Crystal	Symmetry	System	Method	Remark	Highest optical phonon frequency at Γ [cm^-1]
Cd2Hg4STe5	P3m1	+0.5% uniaxial strain along [1-100]	PBEsol	without LO-TO splitting	260